DFT results

At the DFT-r2SCAN level, Cr2Rh3Ir3 (P-6m2) shows a number of electrons in occupied 3d states per Cr atom of 5.0, a centroid of the occupied Cr 3d PDOS (EF = 0) of -2.44 eV, a number of electrons in occupied 4d states per Rh atom of 8.2, a centroid of the occupied Rh 4d PDOS (EF = 0) of -3.34 eV, a number of electrons in occupied 5d states per Ir atom of 7.8 and a centroid of the occupied Ir 5d PDOS (EF = 0) of -3.77 eV. According to DFT-r2SCAN, Mn2Co2NiIrAl2 (P-4m2, No. 115) has a shear modulus of 109 GPa, an elastic modulus (E) of 275 GPa, a Poisson ratio (ν) of 0.26, a ρ of 9.02 g/cc, a bulk modulus of 191 GPa and a Ranganathan–Ostoja-Starzewski anisotropy index of 0.87.